Computed values

gaseous Li(iPr-fmd), iPr-fmd: N,N'-diisopropylformamidinato by PBE0-D3(BJ) -> Li-N distance (centre to ligand) 1.886 Å, intrinsic atomic orbital charge on the central Li 0.82 e, Bader charge on the central Li 0.91 e
gaseous Li(nacnac), nacnac: N,N'-dimethyl-2,4-pentanediiminato by PBE0-D3(BJ) -> Li-N distance (centre to ligand) 1.846 Å, intrinsic atomic orbital charge on the central Li 0.85 e, Bader charge on the central Li 0.89 e